Pm-3m ZrRu(110) on Im-3m W(110) was studied in r²SCAN+rVV10, where its interface separation energy equals 5.71 J m-2, its minimum interfacial distance equals 2.75 Å and its contact potential difference equals -0.574 eV.
Within r²SCAN+rVV10 with HSE06 band edges, P-3m1 Ag2F(10-10)/R-3m NaInSe2(10-14) (remark: this method failed a lab check: a barrier's change between two metals on one substrate) is found to have a Schottky barrier to the conduction band of 0.391 eV and a Schottky barrier to the valence band of 1.39 eV.